Relaxed structures from a DFT study of interstitial Ti at the 90° Shockley partial in Ge (Fd-3m)

They can include metastable forms and reference structures, such as a clean host or a free molecule. Learned potentials proposed many of the starting structures, and made any amorphous part.

The defect in the dipole's cell (Ge576Ti, charge +2, net moment 2 μB), relaxed in r2SCAN:
577
Lattice="19.6782 -19.7375 0.0104 21.9969 19.7375 -0.0297 0 0 16.0607" pbc="T T T"
Ge 20.505 -16.854 0.015
Ge 22.786 -16.018 0.013
Ge 15.736 -13.561 0.011
Ge 22.692 -13.561 0.009
Ge 18.054 -12.735 0.013
Ge 24.972 -12.697 0.006
Ge 11.008 -10.294 0.016
Ge 18.019 -10.269 0.01
Ge 24.94 -10.255 0.002
Ge 20.341 -9.45 0.007
Ge 20.363 -6.988 0.006
Ge 15.73 -6.16 0.002
Ge 22.684 -6.161 -0.004
Ge 29.568 -6.178 0.005
Ge 8.613 -6.144 0.009
Ge 15.832 -3.691 0.003
Ge 22.801 -3.7 0.006
Ge 29.607 -3.738 0.011
Ge 3.833 -2.876 0.02
Ge 18.204 -2.88 0.002
Ge 25.133 -2.87 -0.008
Ge 18.518 -0.428 0.009
Ge 1.131 0.417 0.03
Ge 35.529 2.827 0.001
Ge 7.671 2.915 -0.005
Ge 21.151 2.87 0
Ge 14.357 3.015 0.016
Ge 30.619 3.591 0.034
Ge 23.497 3.703 -0.001
Ge 37.832 3.711 -0.006
Ge 16.66 3.758 0.002
Ge 30.651 6.094 0.013
Ge 16.726 6.193 0.003
Ge 23.61 6.164 -0.002
Ge 33 6.938 -0.012
Ge 19.029 7.002 -0.002
Ge 25.951 6.975 0
Ge 19.056 9.449 -0.002
Ge 25.985 9.444 -0.003
Ge 14.461 10.22 0.019
Ge 21.357 10.28 -0.008
Ge 28.317 10.261 0.008
Ge 21.325 12.737 -0.013
Ge 28.292 12.739 -0.005
Ge 16.753 13.515 -0.02
Ge 23.628 13.565 -0.013
Ge 23.529 16.025 -0.015
Ge 18.912 16.84 -0.02
Ge 31.911 -2.966 0.121
Ge 3.496 -0.413 0.081
Ge 7.949 0.447 0.072
Ge 13.923 0.638 0.275
Ge 32.489 -0.633 0.681
Ge 11.603 0.645 1.304
Ge 34.802 -0.618 1.721
Ge 11.042 2.997 1.841
Ge 12.197 -6.083 1.943
Ge 12.233 -3.578 1.875
Ge 24.329 0.412 1.934
Ge 8.714 7.059 1.938
Ge 17.049 -16.85 2.021
Ge 19.343 -16.013 2.024
Ge 19.233 -13.557 2.018
Ge 26.12 -13.529 1.998
Ge 14.507 -12.793 2.018
Ge 21.536 -12.733 2.014
Ge 14.501 -10.296 2.01
Ge 21.496 -10.277 2.012
Ge 28.37 -10.254 1.976
Ge 16.84 -9.463 2.019
Ge 30.693 -9.522 2.007
Ge 9.839 -9.436 2.025
Ge 23.8 -9.442 2.01
Ge 30.649 -7.101 1.996
Ge 16.871 -6.984 2.022
Ge 23.806 -6.992 2.005
Ge 9.844 -6.926 2.012
Ge 33.044 -6.338 2.027
Ge 19.215 -6.17 2.017
Ge 26.109 -6.154 1.968
Ge 5.036 -3.688 2.034
Ge 19.323 -3.703 2.021
Ge 26.227 -3.705 2.009
Ge 35.27 -3 2.001
Ge 21.671 -2.873 2.008
Ge 28.546 -2.903 2.023
Ge 7.357 -2.827 2.043
Ge 14.677 -2.818 1.987
Ge 21.959 -0.418 1.989
Ge 28.795 -0.436 1.962
Ge 17.489 0.421 2.038
Ge 39.374 0.424 1.984
Ge 4.263 2.886 2.014
Ge 17.719 2.877 2.015
Ge 24.654 2.863 1.994
Ge 34.179 3.537 1.997
Ge 27.049 3.649 1.987
Ge 20.04 3.703 2.01
Ge 6.508 3.766 1.98
Ge 13.271 3.89 1.998
Ge 27.129 6.131 1.996
Ge 34.161 6.059 1.992
Ge 20.149 6.16 2.006
Ge 13.301 6.295 2.009
Ge 29.491 6.923 2.037
Ge 15.612 7.019 2.012
Ge 22.467 6.994 2.004
Ge 15.628 9.445 2.019
Ge 29.509 9.428 2.014
Ge 22.504 9.455 2.003
Ge 17.916 10.273 2.007
Ge 24.825 10.28 2.001
Ge 17.887 12.715 2
Ge 24.8 12.746 1.999
Ge 20.17 13.557 1.997
Ge 27.119 13.58 2.002
Ge 20.062 16.007 1.987
Ge 22.339 16.85 1.991
Ge 22.021 19.311 2.001
Ge 32.995 -3.808 2.115
Ge 15.176 -0.387 2.085
Ge 4.67 0.435 2.088
Ge 31.715 2.78 2.11
Ge 7.084 -0.357 2.196
Ge 31.088 0.375 2.395
Ge 11.74 -0.359 3.608
Ge 35.769 0.359 3.825
Ge 11.13 -2.767 3.91
Ge 38.184 -0.433 3.935
Ge 27.641 0.394 3.935
Ge 9.885 3.846 3.862
Ge 9.869 6.269 3.922
Ge 20.514 -16.849 4.031
Ge 22.793 -16.01 4.032
Ge 15.727 -13.581 4.02
Ge 22.686 -13.56 4.024
Ge 18.048 -12.75 4.023
Ge 24.975 -12.734 4.017
Ge 11.007 -10.301 4.027
Ge 18.018 -10.283 4.021
Ge 24.925 -10.29 4.016
Ge 20.34 -9.461 4.02
Ge 27.228 -9.489 3.999
Ge 13.335 -9.428 4.009
Ge 27.09 -7.058 4.009
Ge 20.368 -7 4.019
Ge 13.349 -6.923 3.986
Ge 29.407 -6.381 4.027
Ge 22.686 -6.164 4.018
Ge 8.684 -6.056 4.03
Ge 15.711 -6.131 4.027
Ge 29.579 -3.873 4.019
Ge 36.357 -3.763 4.04
Ge 22.792 -3.708 4.013
Ge 15.786 -3.649 4.035
Ge 8.671 -3.534 4.023
Ge 3.804 -2.887 4.03
Ge 18.18 -2.864 4.03
Ge 25.112 -2.878 4.009
Ge 3.477 -0.423 4.036
Ge 25.331 -0.421 3.983
Ge 1.152 0.427 4.01
Ge 20.868 0.417 4.033
Ge 28.16 2.822 4.036
Ge 35.49 2.831 3.979
Ge 14.294 2.903 3.982
Ge 21.164 2.871 4.014
Ge 7.619 3.014 4.014
Ge 16.606 3.704 4.018
Ge 23.511 3.7 4.002
Ge 37.814 3.688 3.989
Ge 16.704 6.157 4.02
Ge 23.623 6.167 4.006
Ge 32.999 6.927 4.011
Ge 19.012 6.977 4.012
Ge 25.967 6.981 4.001
Ge 12.159 7.052 4.016
Ge 19.047 9.428 4.01
Ge 12.153 9.47 4.024
Ge 26.004 9.46 4.003
Ge 14.47 10.196 4.038
Ge 21.347 10.268 4.011
Ge 28.342 10.295 4.013
Ge 21.316 12.725 4.007
Ge 28.34 12.792 4.005
Ge 16.766 13.537 4.022
Ge 23.616 13.554 4.004
Ge 23.508 16.011 3.998
Ge 18.923 16.856 3.997
Ti 31.814 -5.443 4.082
Ge 18.497 -0.411 4.086
Ge 14.034 0.442 4.064
Ge 30.605 3.58 4.148
Ge 30.645 6.087 4.08
Ge 14.528 12.613 4.074
Ge 31.878 -2.829 4.157
Ge 8.049 0.626 4.3
Ge 31.17 -0.536 4.752
Ge 10.358 0.636 5.342
Ge 28.86 -0.63 5.768
Ge 39.356 0.415 5.942
Ge 10.92 2.977 5.871
Ge 17.02 -16.86 6.032
Ge 19.323 -16.027 6.036
Ge 19.222 -13.567 6.035
Ge 26.117 -13.516 6.041
Ge 14.554 -12.74 6.028
Ge 21.527 -12.744 6.034
Ge 14.525 -10.262 6.014
Ge 21.485 -10.288 6.031
Ge 28.375 -10.269 6.01
Ge 23.79 -9.462 6.026
Ge 30.684 -9.499 6.041
Ge 9.838 -9.443 6.037
Ge 16.859 -9.447 6.026
Ge 16.886 -6.978 6.023
Ge 23.788 -7.014 6.033
Ge 9.844 -6.937 6.034
Ge 19.227 -6.167 6.026
Ge 12.192 -6.091 6.01
Ge 26.175 -3.759 6.018
Ge 5.018 -3.71 6.027
Ge 19.337 -3.706 6.024
Ge 12.22 -3.588 5.985
Ge 28.488 -3.021 6.018
Ge 21.683 -2.872 6.024
Ge 35.207 -2.907 6.025
Ge 7.319 -2.823 6.02
Ge 21.977 -0.42 6.035
Ge 34.901 -0.441 5.95
Ge 24.308 0.428 6.016
Ge 4.268 2.898 6.029
Ge 17.706 2.87 6.029
Ge 24.631 2.879 6.022
Ge 13.232 3.734 5.999
Ge 20.036 3.695 6.019
Ge 27.002 3.69 6.022
Ge 34.32 3.67 6.025
Ge 6.519 3.788 6.043
Ge 34.23 6.147 6.014
Ge 13.269 6.179 6.01
Ge 20.146 6.156 6.02
Ge 27.11 6.159 6.021
Ge 8.728 7.035 5.957
Ge 15.577 6.974 6.03
Ge 22.469 6.982 6.015
Ge 15.61 9.414 6.048
Ge 22.504 9.444 6.016
Ge 29.499 9.453 6.029
Ge 17.907 10.24 6.019
Ge 24.825 10.265 6.013
Ge 17.891 12.681 6.018
Ge 24.794 12.732 6.009
Ge 20.166 13.558 6.014
Ge 27.111 13.561 6.011
Ge 20.069 16.014 6.011
Ge 22.348 16.854 6.008
Ge 22.043 19.32 5.981
Ge 30.622 -7.083 6.089
Ge 26.088 -6.191 6.056
Ge 14.632 -2.816 6.068
Ge 6.803 -0.386 6.129
Ge 4.501 0.431 6.068
Ge 17.318 0.426 6.096
Ge 31.99 2.818 6.14
Ge 29.464 6.965 6.053
Ge 33.03 -6.312 6.153
Ge 32.98 -3.801 6.154
Ge 14.892 -0.349 6.203
Ge 32.631 0.407 6.455
Ge 10.227 -0.392 7.62
Ge 10.852 -2.804 7.916
Ge 27.918 0.357 7.874
Ge 36.046 0.388 7.928
Ge 9.887 3.835 7.912
Ge 20.504 -16.855 8.046
Ge 22.786 -16.019 8.044
Ge 15.735 -13.561 8.043
Ge 22.692 -13.562 8.041
Ge 18.054 -12.736 8.044
Ge 24.971 -12.698 8.039
Ge 11.008 -10.294 8.046
Ge 18.019 -10.269 8.04
Ge 24.939 -10.256 8.037
Ge 13.345 -9.454 8.024
Ge 20.34 -9.45 8.039
Ge 27.241 -9.441 8.016
Ge 13.376 -6.965 8.001
Ge 20.363 -6.989 8.041
Ge 27.257 -7.003 8.039
Ge 15.73 -6.159 8.033
Ge 22.684 -6.161 8.043
Ge 8.614 -6.144 8.039
Ge 36.337 -3.79 8.018
Ge 8.529 -3.668 8.028
Ge 15.832 -3.69 8.033
Ge 22.801 -3.7 8.034
Ge 18.204 -2.879 8.033
Ge 25.133 -2.87 8.03
Ge 18.518 -0.427 8.04
Ge 25.5 -0.426 7.966
Ge 38.349 -0.431 7.985
Ge 20.851 0.419 8.021
Ge 28.204 2.822 7.988
Ge 35.529 2.826 8.035
Ge 7.671 2.915 8.026
Ge 21.151 2.87 8.032
Ge 14.358 3.015 8.048
Ge 23.497 3.703 8.031
Ge 37.832 3.711 8.026
Ge 16.66 3.758 8.034
Ge 30.651 6.094 8.045
Ge 16.726 6.194 8.038
Ge 23.611 6.164 8.029
Ge 9.861 6.257 7.968
Ge 32.999 6.938 8.02
Ge 12.162 7.022 8.011
Ge 19.03 7.002 8.029
Ge 25.951 6.975 8.031
Ge 12.158 9.443 8.029
Ge 19.055 9.449 8.033
Ge 25.985 9.444 8.028
Ge 21.357 10.28 8.023
Ge 28.317 10.26 8.039
Ge 21.325 12.736 8.023
Ge 28.292 12.739 8.025
Ge 16.748 13.516 8.011
Ge 23.627 13.565 8.019
Ge 23.529 16.025 8.017
Ge 18.909 16.841 8.014
Ge 29.559 -6.18 8.084
Ge 29.606 -3.739 8.067
Ge 3.833 -2.876 8.051
Ge 3.496 -0.414 8.112
Ge 1.131 0.417 8.062
Ge 7.949 0.447 8.102
Ge 30.617 3.59 8.073
Ge 14.46 10.226 8.052
Ge 31.909 -2.972 8.192
Ge 14.474 12.659 8.16
Ge 13.923 0.638 8.305
Ge 32.49 -0.63 8.723
Ge 11.603 0.646 9.335
Ge 34.801 -0.625 9.757
Ge 12.233 -3.578 9.905
Ge 11.041 2.998 9.872
Ge 19.234 -13.556 10.049
Ge 26.12 -13.531 10.031
Ge 14.506 -12.793 10.049
Ge 21.536 -12.732 10.046
Ge 14.501 -10.296 10.041
Ge 21.498 -10.276 10.043
Ge 28.371 -10.257 10.017
Ge 30.684 -9.504 10.038
Ge 23.801 -9.441 10.045
Ge 23.824 -6.99 10.044
Ge 9.844 -6.926 10.042
Ge 26.132 -6.166 10.041
Ge 12.197 -6.083 9.973
Ge 26.23 -3.713 10.038
Ge 35.228 -3.013 10.04
Ge 21.674 -2.873 10.04
Ge 14.677 -2.818 10.018
Ge 21.959 -0.419 10.023
Ge 28.802 -0.443 9.997
Ge 24.328 0.412 9.975
Ge 39.372 0.424 10.017
Ge 4.263 2.885 10.045
Ge 17.719 2.877 10.046
Ge 24.654 2.864 10.026
Ge 34.175 3.536 10.03
Ge 27.048 3.65 10.023
Ge 20.04 3.703 10.041
Ge 6.507 3.765 10.011
Ge 13.271 3.892 10.029
Ge 27.129 6.131 10.027
Ge 34.161 6.058 10.023
Ge 20.149 6.16 10.037
Ge 13.3 6.296 10.044
Ge 15.61 7.024 10.044
Ge 22.467 6.994 10.035
Ge 8.713 7.06 9.969
Ge 29.509 9.428 10.045
Ge 22.504 9.455 10.034
Ge 17.91 10.276 10.038
Ge 24.824 10.28 10.032
Ge 17.877 12.719 10.041
Ge 24.8 12.746 10.03
Ge 20.162 13.557 10.029
Ge 27.119 13.581 10.033
Ge 20.06 16.007 10.022
Ge 22.338 16.849 10.022
Ge 22.02 19.31 10.032
Ge 17.049 -16.85 10.052
Ge 19.343 -16.013 10.054
Ge 16.84 -9.463 10.05
Ge 9.839 -9.436 10.056
Ge 30.678 -7.087 10.056
Ge 16.871 -6.984 10.054
Ge 19.215 -6.17 10.051
Ge 5.036 -3.688 10.064
Ge 19.325 -3.703 10.051
Ge 28.539 -2.903 10.08
Ge 7.357 -2.827 10.073
Ge 15.176 -0.387 10.116
Ge 4.67 0.434 10.118
Ge 17.489 0.421 10.07
Ge 31.715 2.77 10.145
Ge 29.49 6.923 10.069
Ge 15.621 9.452 10.061
Ge 32.955 -6.27 10.154
Ge 32.964 -3.849 10.191
Ge 7.084 -0.357 10.227
Ge 31.095 0.364 10.448
Ge 11.74 -0.359 11.638
Ge 11.13 -2.767 11.94
Ge 35.766 0.36 11.859
Ge 9.885 3.849 11.892
Ge 24.975 -12.731 12.048
Ge 24.933 -10.289 12.046
Ge 27.225 -9.469 12.03
Ge 13.335 -9.428 12.039
Ge 27.224 -7.043 12.041
Ge 13.349 -6.923 12.016
Ge 29.531 -6.304 12.05
Ge 22.691 -6.165 12.049
Ge 22.797 -3.709 12.044
Ge 25.117 -2.88 12.04
Ge 25.345 -0.424 12.017
Ge 38.18 -0.435 11.965
Ge 1.151 0.426 12.04
Ge 27.657 0.389 11.974
Ge 35.49 2.83 12.01
Ge 14.293 2.904 12.013
Ge 21.164 2.871 12.045
Ge 7.619 3.014 12.045
Ge 16.605 3.705 12.048
Ge 23.511 3.701 12.034
Ge 37.813 3.688 12.019
Ge 16.702 6.158 12.049
Ge 23.623 6.167 12.036
Ge 9.87 6.271 11.952
Ge 32.999 6.927 12.041
Ge 19.011 6.979 12.042
Ge 25.967 6.981 12.033
Ge 12.158 7.064 12.046
Ge 19.044 9.43 12.04
Ge 26.004 9.46 12.034
Ge 21.345 10.269 12.041
Ge 28.342 10.295 12.043
Ge 21.313 12.725 12.037
Ge 28.34 12.792 12.035
Ge 23.614 13.554 12.034
Ge 23.508 16.011 12.028
Ge 18.91 16.852 12.026
Ge 20.514 -16.85 12.061
Ge 22.792 -16.01 12.062
Ge 15.728 -13.581 12.051
Ge 22.688 -13.561 12.054
Ge 18.048 -12.75 12.054
Ge 11.007 -10.301 12.058
Ge 18.019 -10.283 12.052
Ge 20.341 -9.461 12.05
Ge 20.372 -6.999 12.05
Ge 8.684 -6.056 12.061
Ge 15.71 -6.131 12.058
Ge 29.572 -3.9 12.054
Ge 36.345 -3.77 12.07
Ge 15.788 -3.649 12.065
Ge 8.671 -3.534 12.054
Ge 3.804 -2.887 12.061
Ge 18.183 -2.864 12.06
Ge 3.477 -0.423 12.067
Ge 18.497 -0.412 12.117
Ge 14.033 0.442 12.094
Ge 20.868 0.417 12.066
Ge 28.163 2.818 12.067
Ge 30.645 6.084 12.11
Ge 12.153 9.482 12.054
Ge 14.465 10.237 12.069
Ge 14.462 12.658 12.102
Ge 16.726 13.527 12.053
Ge 31.795 -2.992 12.205
Ge 30.607 3.579 12.179
Ge 8.049 0.626 12.331
Ge 31.236 -0.642 12.75
Ge 10.358 0.637 13.372
Ge 28.916 -0.638 13.779
Ge 10.92 2.978 13.901
Ge 14.526 -10.262 14.044
Ge 28.38 -10.266 14.029
Ge 26.114 -6.202 14.046
Ge 12.191 -6.091 14.04
Ge 12.22 -3.589 14.015
Ge 28.477 -3.016 14.027
Ge 7.319 -2.823 14.05
Ge 34.898 -0.445 13.981
Ge 24.313 0.427 14.044
Ge 39.355 0.414 13.97
Ge 13.231 3.736 14.029
Ge 20.036 3.696 14.049
Ge 34.231 6.146 14.044
Ge 13.267 6.182 14.036
Ge 20.146 6.157 14.049
Ge 8.729 7.04 13.986
Ge 22.469 6.983 14.045
Ge 22.503 9.445 14.045
Ge 17.903 10.242 14.049
Ge 24.824 10.266 14.044
Ge 17.884 12.684 14.037
Ge 24.794 12.732 14.039
Ge 20.16 13.558 14.042
Ge 27.111 13.561 14.041
Ge 20.068 16.015 14.035
Ge 22.348 16.854 14.036
Ge 22.042 19.32 14.011
Ge 17.02 -16.861 14.062
Ge 19.323 -16.027 14.066
Ge 19.222 -13.567 14.065
Ge 26.119 -13.514 14.069
Ge 14.554 -12.74 14.058
Ge 21.527 -12.744 14.063
Ge 21.488 -10.287 14.061
Ge 23.791 -9.46 14.052
Ge 30.678 -9.469 14.065
Ge 9.838 -9.443 14.067
Ge 16.859 -9.447 14.056
Ge 30.674 -7.05 14.073
Ge 16.886 -6.978 14.052
Ge 23.809 -7.013 14.056
Ge 9.844 -6.938 14.064
Ge 32.962 -6.254 14.088
Ge 19.226 -6.167 14.053
Ge 26.177 -3.767 14.05
Ge 5.018 -3.71 14.058
Ge 19.34 -3.706 14.055
Ge 21.687 -2.872 14.053
Ge 35.18 -2.911 14.051
Ge 14.632 -2.817 14.098
Ge 21.98 -0.421 14.065
Ge 4.501 0.432 14.098
Ge 17.317 0.426 14.126
Ge 4.269 2.898 14.058
Ge 17.705 2.869 14.058
Ge 24.633 2.878 14.052
Ge 27.005 3.688 14.051
Ge 34.317 3.67 14.054
Ge 6.519 3.789 14.073
Ge 27.111 6.158 14.052
Ge 15.575 6.978 14.057
Ge 29.465 6.965 14.082
Ge 15.605 9.417 14.065
Ge 29.499 9.453 14.059
Ge 32.965 -3.836 14.155
Ge 6.803 -0.386 14.159
Ge 14.892 -0.349 14.234
Ge 31.992 2.808 14.167
Ge 32.619 0.396 14.458
Ge 10.227 -0.392 15.651
Ge 10.852 -2.804 15.946
Ge 27.939 0.348 15.877
Ge 9.888 3.836 15.942
Ge 27.243 -9.439 16.035
Ge 13.376 -6.965 16.031
Ge 27.264 -7.001 16.049
Ge 36.341 -3.791 16.024
Ge 25.513 -0.427 15.988
Ge 38.35 -0.431 16.014
Ge 20.85 0.419 16.049
Ge 36.048 0.39 15.951
Ge 28.208 2.816 16.017
Ge 9.861 6.258 15.995
Ge 12.161 7.025 16.04
Ge 12.156 9.447 16.04
Ge 14.479 12.653 16.027
Ge 13.345 -9.454 16.054
Ge 8.529 -3.668 16.058
